Q: What does HSE06 hybrid DFT give for a neutral Zr-on-Ti antisite (site 1 of 3) in ZrTi3NbN5 (R3m) (40-atom cell)?
A: The D(E) averaged from about 0.4 eV below to about 0.4 eV above EF is 0.309 states/eV per atom.

Q: What does r2SCAN+rVV10 give for Mo3ScCo8 (P1) (close pair) (remark: doubtful)?
A: The D(E) averaged from about 0.4 eV below to about 0.4 eV above EF is 0.850 states/eV per atom, the spin polarisation in the vicinity of the Fermi level is -0.28 %, the total spin moment per cell is 9.749 μ_B and the largest local magnetic moment (spin contribution) is 1.471 μ_B.

Task: estimate the r2SCAN+SOC result for a Mo(W) center in Mn2WSi (Fm-3m) (on 1 of 8 sublattice sites).
Answer: D(E) averaged from about 0.4 eV below to about 0.4 eV above EF 0.443 states/eV per atom

Q: What does HSE12s give for a neutral O(i) center in Sc2TeS (P6_3/mmc) (supercell size: 32 atoms)?
A: The D(E) averaged from about 0.4 eV below to about 0.4 eV above EF is 0.330 states/eV per atom.

Task: estimate the r2SCAN+D3(BJ) result for a neutral V(In) center (site 1 of 3) in In3NAsSb (Cm) (supercell size: 36 atoms).
Answer: D(E) averaged from about 0.4 eV below to about 0.4 eV above EF 0.139 states/eV per atom

Q: What does HSE06 hybrid DFT give for Zn3AuSr4 (Pmm2)?
A: The D(E) averaged from about 0.4 eV below to about 0.4 eV above EF is 0.665 states/eV per atom.

Q: What does DFT (PBEsol) give for Ru2ZnO6 (P42/mnm) (remark: doubtful: the average over energy may be far from the value at the Fermi level itself, and can even change the other way)?
A: The D(E) averaged from about 0.4 eV below to about 0.4 eV above EF is 0.567 states/eV per atom.

Task: estimate the HSE06 hybrid DFT result for vanadium incorporated on the aluminum sublattice in nickel aluminum oxide (I4_1/amd) (on 1 of 8 sublattice sites).
Answer: D(E) averaged from about 0.4 eV below to about 0.4 eV above EF 0.000 states/eV per atom, total spin moment per cell 8 μ_B and largest local magnetic moment (spin contribution) 1.740 μ_B

Q: What does HSEsol give for a Hg(Au) center in AgAuRhY (Pmmm) (on 1 of 8 sublattice sites) (remark: doubtful)?
A: The D(E) averaged from about 0.4 eV below to about 0.4 eV above EF is 0.232 states/eV per atom.

Q: What does r2SCAN+rVV10 give for Ni2Pd2PtFe5 (P4mm)?
A: The D(E) averaged from about 0.4 eV below to about 0.4 eV above EF is 0.667 states/eV per atom, the spin polarisation in the vicinity of the Fermi level is -59.09 % and the largest local magnetic moment (spin contribution) is 3.209 μ_B.

Task: estimate the DFT (PBEsol) result for an Ag(Mg) center in V2MgO4 (Imma) (on 1 of 4 sublattice sites).
Answer: D(E) averaged from about 0.4 eV below to about 0.4 eV above EF 0.463 states/eV per atom, spin polarisation in the vicinity of the Fermi level 83.13 %, total spin moment per cell 15 μ_B and largest local magnetic moment (spin contribution) 1.746 μ_B

Q: What does HSE03 give for a neutral Ir(Nb) center (site 1 of 2) in AlIrMo4Nb2 (Pm) (supercell size: 32 atoms)?
A: The D(E) averaged from about 0.4 eV below to about 0.4 eV above EF is 0.764 states/eV per atom.

Task: estimate the r2SCAN meta-GGA result for Cu2Ir4ZrHf5 (C2/m).
Answer: D(E) averaged from about 0.4 eV below to about 0.4 eV above EF 0.542 states/eV per atom and mixing enthalpy with respect to Cmmm Zr3Ir2Cu and Cmmm Hf3Ir2Cu -3.499 meV atom⁻¹

Task: estimate the HSEsol result for a neutral Si-on-Ge antisite in Ni5GeSi (P4/mmm) (28-atom cell).
Answer: D(E) averaged from about 0.4 eV below to about 0.4 eV above EF 0.193 states/eV per atom

Task: estimate the DFT-LDA result for Ti substituting for Sc in Heusler ScPd2Sn (Fm-3m) (1 in 8).
Answer: D(E) averaged from about 0.4 eV below to about 0.4 eV above EF 0.491 states/eV per atom

Q: What does DFT-LDA give for an Al(Sn) center in SnGe3 (R-3m) (on 1 of 8 sublattice sites)?
A: The D(E) averaged from about 0.4 eV below to about 0.4 eV above EF is 0.123 states/eV per atom.